compound	space group	case	theory	remark	result
VSnSe3Te	C2/m	on the lattice of VPtSe3Te	SOGGA	-	calculated band gap 0.00 eV
C6H10N22O4	P-1	at 1.5 GPa	r²SCAN+D3(BJ)	-	calculated smallest direct gap 2.929 eV
NbPtCu4	F-43m	-	SG4	-	formation energy -0.17 eV/atom
GaScAl2N4	I-4m2	-	r2SCAN	-	formation energy -1.25 eV/atom
K2NaZrOF5	I4mm	-	SevenNet-l3i5 (machine-learned potential)	without LO-TO splitting	highest zone-center phonon 791 cm-1
CdBe2S2Se	R3m	-	r²SCAN-L	-	formation energy -0.81 eV/atom
GaN4	C2/m	-	RPA@PBEsol	doubtful: it includes the strain energy of another functional's geometry	formation energy 0.83 eV/atom
Bi2GaSbTe6	Pm	on the lattice of Bi2InSbTe6	LDA	-	calculated band gap 0.00 eV
palmierite-type Ba3Nb2O8	R-3m	at 4.5 GPa	M08-SO	-	calculated smallest direct gap 8.421 eV
Fe8Co4SiGe3	P-43m	-	AM05	-	calculated band gap 0.00 eV
Ga2As2Se3Te3	P2/m	-	r²SCAN+D3(BJ)	-	elastic Debye temperature 212.0 K
ScGa	Pnma	on the lattice of ScSi	PBEsol	-	density of states within about 0.2 eV of the Fermi level 0.770 states/eV per atom; shear modulus (Hill average) 51.60 GPa; Young's modulus (Hill average) 135.9 GPa; Poisson's ratio (Hill average) 0.317; longitudinal speed of sound in a polycrystal 5.968 km/s; transverse speed of sound in a polycrystal 3.089 km/s
ZrCo5	P6/mmm	-	HSEsol	-	magnetic moment 1.32 μB/atom
MgTi2N	C2/m	-	r²SCAN+rVV10	-	density of states within about 0.2 eV of the Fermi level 0.692 states/eV per atom; mean Fermi velocity 2.446 10⁵ m/s
ZnInPS	R3m	-	r2SCAN	-	volume 22.8 Å³/atom
In3Ag2Co2Sb3	P3m1	-	HSE12s	-	density of states within about 0.2 eV of the Fermi level 0.356 states/eV per atom